Computed values

We ran PET-OMAD-S (machine-learned potential) on Au2 Cu1 Sc3 (P-3m1) and found that its C44 is 34.06 GPa and its ν_VRH is 0.334.